{"compound": "5-fold site on the ScF3(100) surface", "system": "ligand transfer F* + Ga(CH3)3 → CH3* + GaF(CH3)2, which hands CH3 to a top Sc atom (originally bonded to 5 F), 1.62 nm² cell", "method": "r2SCAN+rVV10", "new carbon–scandium bond length in the product [Å]": 2.54}